DFT results

vdW-DF2 gives CoCp2 adsorbed on bare Pt(111) (coverage 0.94 per nm², intact) (remark: partly dissociated, with a bond stretched by over 18%) a shortest bond from adsorbate Co to surface Pt of 2.43 Å.